First-principles data

formula & case & functional & remark & oxygen-17 quadrupolar coupling C_Q [MHz] \\
\hline
low-density amorphous structure of InGaZnO4 at 4.75 grams per cubic centimetre & O atom (bonded to 1 In, 1 Ga and 1 Zn at 1.85 to 2.05 Å), defect-free, melt-quenched sample 6 & r2SCAN with semicore states & such values missed their lab check; a learned potential made the glass & 5.08 \\